When a surface Al atom (bonded to 4 O, and to O of the adsorbate; 1.7 Å below the adsorbate-free surface's top heavy atom) beside reacted HCOOH (split into CHO2 (on Al) and H (on O)) on amorphous Al2O3 with a surface OH density of 7.2 nm⁻² (coverage 0.90 per nm²) is calculated with r²SCAN ΔSCF on r²SCAN+rVV10 geometries (remark: one small patch, and a learned potential made the glass; the surface is metastable, as it has a lower form; other products may be lower), the aluminum 2p3/2 core-electron binding energy shift (ΔCEBE) from the same level in the substrate is 0.58 eV, the initial-state contribution to the Al 2p3/2 core-level shift relative to the substrate peak is 0.37 eV and the final-state component of the Al 2p3/2 CLS (referenced to the substrate line) is 0.21 eV.